DFT results

Formula; Space group; Theory; Average electron effective mass [m_0]
Sr2Cu3O5; Immm; r2SCAN; 3.40
monoclinic NaCaMgCrSi4O12; C2, No. 5; r2SCAN+U; 3.20
tetragonal Fr4TiSe4; I-42m, No. 121; r2SCAN+rVV10; 2.90
K6CdTe4; P63mc; r2SCAN+rVV10; 0.32